formula, space group, system, theory, remark, result
Mo_5 cluster on a 1T-SnS2 monolayer, -, prior to any reaction with the substrate, rev-vdW-DF2, "the same calculation in r2SCAN+rVV10 missed its lab check; a much lower form may have been missed; a larger cell may hold a lower, longer shape; rests on an intact structure that is metastable against reacting with the surface; the flat form isn't level", energy of the heaped or upright form less the flat-lying form -0.67 eV
attack of HF(aq) that breaks the Si–N bond of Si(NH2)2(OH)-NH2 (a cluster representing silicon nitride), -, "3 additional explicit water molecules, 1 M etchant, associative mechanism", DLPNO-CCSD(T)/CBS//B3LYP-D4 plus ωB97M-V/SMD solvation, this method missed its lab check, "ΔG(separated reactants → reactant complex) at 25 °C -4.3 kJ mol⁻¹; ΔG‡(TS1) vs. separated reactants (Si–F formation, 25 °C) 15.6 kJ mol⁻¹; Gibbs free energy of the first intermediate (adduct) relative to the separated reactants at 25 °C -51.0 kJ mol⁻¹; Gibbs free energy of the second intermediate (adduct) relative to the separated reactants at 25 °C -47.0 kJ mol⁻¹; G(TS2) − G(separated reactants) for the Si–N bond-breaking step at 25 °C -33.9 kJ mol⁻¹; Gibbs energy ΔG of the post-reactive complex relative to the reactants at infinite separation (25 °C) -93.1 kJ mol⁻¹"
non-crystalline Al2O3 with 7.2 surface OH groups per square nanometer, -, "W(CO)6 adsorbed on a full inhibitor layer of (dimethylamino)trimethylsilane (bound by SiMe3(NMe2) + H* → SiC3H9* + C2H7N; 2.7 per nm²), less one molecule per cell,, 1.11 nm² periodic slab, gas held at 10 Pa", transition-state theory on optB88-vdW//r²SCAN+rVV10, not checked against measurements; one patch of a glass that a learned potential made; the slab has a lower form; with estimated vibrations, "lg θeq for molecular adsorption at 250 °C, with no reactions considered -5.2"
"W (110), bare", -, "reaction SiH(NMe2)3 → Si(NMe2)3* + H* (SiH(NMe2)3 = tris(dimethylamino)silane), 1.13 nm² periodic slab, gas held at 10 Pa", transition-state theory on r²SCAN+rVV10, this method missed its lab check on sticking probabilities; an upper limit; no saddle was found, log10 of the reaction probability per surface collision at 250 °C 0.0
amorphous indium gallium oxide with an atomic In:Ga ratio of 1:5, -, "O atom (bonded to 4 Ga; 3.89 Å from the defect) at an O vacancy (charge +2; the missing O was bonded to 2 In and 2 Ga; nearest metals Ga at 2.0 Å, In at 2.4 Å, In at 3.0 Å, Ga at 3.1 Å and In at 3.3 Å)", HSE06 on r²SCAN geometries, "such values missed their lab check; a learned potential made the glass; includes a lasting rearrangement of the glass; the sign means little, as η is near 1", C_Q (e²qQ/h) of ¹⁷O -2.22 MHz
Cl/Si(001)-(2×1) with ε∥ = −3.0%, -, "reaction H2(g) + Cl* → H* + HCl(g) (exchange with a surface group; the two bonds swap partners) at a surface Si atom, periodic surface cell, 2.22 nm²", transition-state theory on rev-vdW-DF2//r²SCAN+rVV10, not checked against measurements, "log₁₀ of the rate of crossing the barrier from the gas, per free site, in s⁻¹, at p = 1 Torr and T = 400 °C -11.0; log₁₀ of the rate of crossing the barrier from the gas, per free site, in s⁻¹, at p = 1 Torr and T = 600 °C -7.5; log₁₀ of the rate of crossing the barrier from the gas, per free site, in s⁻¹, at p = 1 Torr and T = 800 °C -5.3; log₁₀ of the rate of crossing the barrier from the gas, per free site, in s⁻¹, at p = 1 Torr and T = 1000 °C -3.8"
NbAs, I41md, "free-standing 1.77 nm thick (001) film, 12 atomic layers, unlike faces with the top one Nb-terminated, with 8.3 F atoms/nm² adsorbed in an ordered layer on the top face, 300 K, current along the less conductive in-plane <100> axis", DFT-r2SCAN, not checked against measurements, Sharvin conductance per unit width with EF shifted by -0.2 eV 6.30 G₀/nm; Sharvin conductance per unit width with EF shifted by -0.1 eV 5.30 G₀/nm; Sharvin conductance per unit width with EF shifted by +0.1 eV 3.57 G₀/nm; Sharvin conductance per unit width with EF shifted by +0.2 eV 3.07 G₀/nm
gaseous CuO2, -, name: copper dioxide, ωB97X-D3(BJ), a ground state's spin is unsure, "harmonic vibrational wavenumber (mode 1 of 4, in increasing order) 102 cm⁻¹; harmonic vibrational wavenumber (mode 2 of 4, in increasing order) 168 cm⁻¹; harmonic vibrational wavenumber (mode 3 of 4, in increasing order) 620 cm⁻¹; harmonic vibrational wavenumber (mode 4 of 4, in increasing order) 691 cm⁻¹"
amorphous SiO2 surface carrying 4.1 × 10¹⁴ OH/cm², -, "band of the O-H stretch of weakly hydrogen-bonded OH bonded to Si (one mode per cell) at the reacting site after the step O-H* + SiHCl3 → O-SiHCl2* + HCl, supercell cross-section 1.5 nm²", DFT-PBEsol, "such values missed their lab check in r2SCAN+rVV10; one small patch, and a learned potential made the glass; the product may have lower forms", band position (harmonic approximation) 3481 cm⁻¹
W segregated at the Σ9 (221)[1-10] symmetric tilt grain boundary in fcc Rh, -, "substitutional at the most compressed Rh site, one solute per 0.87 nm²", DFT-r2SCAN, this method missed its lab check, segregation energy from substitutional solution in bulk rhodium (negative when the solute is bound) 0.07 eV
gas-phase electron-impact dissociative ionization e + InBrI → InBr⁺ + I + 2e, -, -, r²SCAN-D4//ωB97X-D3(BJ), not checked against measurements, thermochemical threshold at 0 K 10.25 eV
silicon–chlorine bond scission in SiCl2(OH)-Cl on reaction with OH⁻ under aqueous conditions, -, "3 additional explicit water molecules, 1 M etchant, associative mechanism", ωB97M-V/SMD//B3LYP-D4, this method missed its lab check; the change with temperature is unreliable, "effective activation Gibbs energy at 80 °C (maximum rise above the lowest preceding minimum, reactants included) 70.2 kJ mol⁻¹; log10 of the per-bond transition state theory rate in s⁻¹ at 80 °C in 1 M etchant 2.5"